Simulation summary

HSE06 run on Ta2YLaO8 (space group P2, no. 3) finished: smallest first-neighbour distance of yttrium = 2.284 Å, maximum distance from Y to its first-shell neighbors = 2.647 Å